Q: What does r²SCAN give for a neutral yttrium-site vacancy (VY) in YPtIn5 [P4/mmm] (Y-rich conditions)?
A: The formation energy is 1.75 eV.

Task: estimate the r²SCAN result for a neutral Ge vacancy in MnGe2Se4 [R-3m] (Ge-rich).
Answer: formation energy 1.14 eV

Task: estimate the r²SCAN result for a neutral iron-site vacancy (VFe) in Ta3Fe8Al [P3m1] (Fe-rich conditions).
Answer: formation energy 1.70 eV

Q: What does r2SCAN+rVV10 give for a neutral rhodium-site vacancy (VRh) in MnRh3 [Pm-3m] (Rh-rich conditions)?
A: The formation energy is 1.98 eV.

Task: estimate the r²SCAN result for a neutral Al vacancy in SrAg2Al3 [P6/mmm] (Al-rich).
Answer: formation energy 1.33 eV

Q: What does r²SCAN give for a neutral gallium-site vacancy (VGa) in Cs3GaSe3 [P21/c] (Ga-rich conditions)?
A: The formation energy is 3.66 eV.

Task: estimate the r²SCAN result for a neutral nickel-site vacancy (VNi) in NdNi2Al3 [P6/mmm] (Ni-rich conditions).
Answer: formation energy 1.43 eV

Q: What does r²SCAN give for a neutral oxygen-site vacancy (VO) in NdCu2Mn5O12 [Immm] (O-rich conditions)?
A: The formation energy is 3.10 eV.

Q: What does r²SCAN give for a neutral N vacancy in BeAl2SiN4 [I-42m] (N-rich)?
A: The formation energy is 5.89 eV.

Q: What does r2SCAN+rVV10 give for a neutral zinc-site vacancy (VZn) in CeAgZnAs2 [P3m1] (Zn-rich conditions)?
A: The formation energy is 0.34 eV.

Q: What does r²SCAN give for a neutral nitrogen-site vacancy (VN) in SrLa2Ta2N6 [I4/mmm] (N-rich conditions)?
A: The formation energy is 2.21 eV.

Task: estimate the PBEsol result for a neutral magnesium-site vacancy (VMg) in Ba4MgAg3 [Pmm2] (Mg-rich conditions).
Answer: formation energy 0.28 eV